First-principles data

According to r2SCAN, Pt₄Bi₇Sb (R3, No. 146) has a density of states within about 0.4 eV of the Fermi level of 0.295 states/eV per atom.
According to r2SCAN, HfW2ZrO8 (P2/m) has a density of states within about 0.4 eV of the Fermi level of 0.468 states/eV per atom.
According to PBE, AuCu₉In₂ (P3m1, No. 156) has a density of states within about 0.4 eV of the Fermi level of 0.346 states/eV per atom.
According to PBE, TiTa₈AlC₆ (P6̄m2, No. 187) ([112̄0] axis strained uniaxially by -2%) (remark: doubtful: the cells may differ in a second way, such as a distortion that only some of them made, so their differences needn't come from the stated change) has a density of states within about 0.4 eV of the Fermi level of 0.434 states/eV per atom, a spin polarisation near the Fermi level of 4.53 %, a largest spin moment on one atom of 0.358 μB and an energy relative to the unstrained cell of 5.336 meV/atom.
At the rev-vdW-DF2 level, Si (Pm3̄m, No. 221) (initial symmetry R3̄m) shows a density of states within about 0.4 eV of the Fermi level of 0.449 states/eV per atom and an energy relative to the Pm-3m structure of 3.89 meV/atom.
According to PBEsol, Pd₂PSb₂I (P2₁, No. 4) has a density of states within about 0.4 eV of the Fermi level of 0.401 states/eV per atom.
At the PBEsol level, WAl₄ (Cm, No. 8) ([001] axis strained uniaxially by -0.5%) shows a density of states within about 0.4 eV of the Fermi level of 0.281 states/eV per atom, an energy relative to the unstrained cell of 0.304 meV/atom and a uniaxial stress, positive in tension of -1.120 GPa.
At the PBE+SOC level, Pb₃Ge₁₃ (P3m1, No. 156) shows a density of states within about 0.4 eV of the Fermi level of 0.182 states/eV per atom.